Simulation summary

chalcopyrite BeSnP2 by PET-MAD-S 1.6 (machine-learned potential) => bulk modulus 74 GPa
wurtzite H4NF(10-10) surface, 11.3 Å slab by HSEsol => computed smallest direct gap 7.525 eV